Computed values

compound, symmetry, method, net magnetic moment μ [μB per atom]
B2FLi2NaO4, No. 38, r2SCAN, 0.00